* InS (indium(II) sulfide) in R3m, #160, excess electron self-trapped as a small polaron: r²SCAN+rVV10 (remark: no self-trapped carrier was found) energy gain of the trapped state over the delocalized state 0.00 eV
* PtOF2 in Pca21, #29, hole self-trapping: r²SCAN+rVV10 (remark: no self-trapped carrier was found) energy gain of the trapped state over the delocalized state 0.00 eV
* CdAlAsSe in R3m, #160, excess electron self-trapped as a small polaron: r²SCAN+rVV10 (remark: no self-trapped carrier was found) energy gain of the trapped state over the delocalized state 0.00 eV
* NaVO2F2 in P21, self-trapped hole: r2SCAN energy gain of the trapped state over the delocalized state 0.88 eV, level position above the VBM 2.15 eV, distortion energy E_dist 1.27 eV, hopping activation energy E_a 0.18 eV
* SrZr4(AsO4)6 in R-3, self-trapped hole: r2SCAN energy gain of the trapped state over the delocalized state 1.08 eV, level position above the VBM 2.67 eV, distortion energy E_dist 1.59 eV, hopping activation energy E_a 0.34 eV
* MgSeO3 (magnesium selenite) in Pnma, #62, hole self-trapping: r2SCAN energy gain of the trapped state over the delocalized state 0.47 eV, level position above the VBM 1.41 eV, distortion energy E_dist 0.94 eV, hopping activation energy E_a 0.16 eV
* Ruddlesden–Popper NaNdTiO4 in P4/nmm, #129, hole self-trapping: r2SCAN (remark: The perfect crystal gains by a distortion that a defect or a carrier set off in another calculation, so it is probably unstable at 0 K, and these numbers are for the undistorted form) energy gain of the trapped state over the delocalized state 0.51 eV, level position above the VBM 1.64 eV, distortion energy E_dist 1.13 eV, hopping activation energy E_a 0.06 eV
* Cu2ZnSiSe2S2 in C2, #5, excess electron self-trapped as a small polaron: r2SCAN (remark: no self-trapped carrier was found) energy gain of the trapped state over the delocalized state 0.00 eV
* SiO2 in I-42d, self-trapped electron: r2SCAN (remark: no self-trapped carrier was found) energy gain of the trapped state over the delocalized state 0.00 eV
* In6WO12 in R-3, self-trapped electron: r2SCAN (remark: no self-trapped carrier was found) energy gain of the trapped state over the delocalized state 0.00 eV
* ZnSiAsP in I212121, self-trapped hole: r2SCAN (remark: no self-trapped carrier was found) energy gain of the trapped state over the delocalized state 0.00 eV
* AgAlO2 (silver aluminium oxide) in P63/mmc, #194, excess electron self-trapped as a small polaron: r2SCAN (remark: no self-trapped carrier was found) energy gain of the trapped state over the delocalized state 0.00 eV
* perovskite calcium zirconium sulfide in Pnma, #62, hole self-trapping: r2SCAN (remark: no self-trapped carrier was found) energy gain of the trapped state over the delocalized state 0.00 eV
* LaYZn2As2O2 in P4mm, self-trapped hole: r2SCAN (remark: no self-trapped carrier was found) energy gain of the trapped state over the delocalized state 0.00 eV
* paralaurionite (lead chloride hydroxide), hole self-trapping: r²SCAN+rVV10 energy gain of the trapped state over the delocalized state 0.28 eV, level position above the VBM 1.07 eV, distortion energy E_dist 0.79 eV, hopping activation energy E_a 0.12 eV
* wurtzite beryllium telluride, hole self-trapping: r2SCAN (remark: no self-trapped carrier was found) energy gain of the trapped state over the delocalized state 0.00 eV
* SrHg2O2Cl2 in P21/c, #14, hole self-trapping: r2SCAN energy gain of the trapped state over the delocalized state 0.36 eV, level position above the VBM 1.17 eV, distortion energy E_dist 0.81 eV, hopping activation energy E_a 0.15 eV
* HgBeSe2 in Pna21, #33, hole self-trapping: r2SCAN (remark: no self-trapped carrier was found) energy gain of the trapped state over the delocalized state 0.00 eV
* TiSnO4 in Cm, #8, excess electron self-trapped as a small polaron: r2SCAN energy gain of the trapped state over the delocalized state 0.29 eV, energy level below the conduction band minimum 1.00 eV, distortion energy E_dist 0.71 eV
* ordered Hf0.5Ti0.5O2 in P-1, #2, hole self-trapping: r2SCAN energy gain of the trapped state over the delocalized state 0.48 eV, level position above the VBM 1.63 eV, distortion energy E_dist 1.15 eV, hopping activation energy E_a 0.34 eV
* Sc3GaO6 in R-3, self-trapped electron: r2SCAN energy gain of the trapped state over the delocalized state 0.24 eV, energy level below the conduction band minimum 0.78 eV, distortion energy E_dist 0.54 eV
* scheelite-type BaWO4 in I41/a, self-trapped electron: r2SCAN energy gain of the trapped state over the delocalized state 1.01 eV, energy level below the conduction band minimum 2.50 eV, distortion energy E_dist 1.49 eV, hopping activation energy E_a 0.51 eV
* Sr2AlGeP in P21/m, self-trapped electron: r²SCAN+rVV10 (remark: no self-trapped carrier was found) energy gain of the trapped state over the delocalized state 0.00 eV
* ordered Mg0.25Zn0.75S in I-42m, #121, hole self-trapping: r2SCAN (remark: no self-trapped carrier was found) energy gain of the trapped state over the delocalized state 0.00 eV